Calculations on the reaction Ru(acac)2(CO)2* → Ru(acac)2(CO)* + CO* on Ru(0001) (acac: acetylacetonate) with optB88-vdW//rev-vdW-DF2 (remark: the same calculation in rev-vdW-DF2 missed its lab check) yield an Ea from the adsorbed reactant of 0.02 eV and a transition-state energy relative to the gas-phase reactant of -2.74 eV.